Computed values

Zn2SnO4 (P4122) doped to 3.1×10²¹ cm⁻³ with F on the O sublattice (6.25% of sites), periodic array of neutral dopants, site beside 3 Zn and 1 Sn, at the undoped r2SCAN lattice, a competing form, moved to the site beside 2 Zn and 2 Sn, site symmetry 1 / DFT (r2SCAN) (remark: not checked against measurements) / energy relative to the preferred form with site symmetry 1: 0.23 eV / average F nearest-neighbor distance: 2.276 Å / shortest F nearest-neighbor distance: 2.129 Å / longest bond distance from F to its first coordination shell: 2.427 Å / magnitude of the F off-centring from the lattice site: 0.16 Å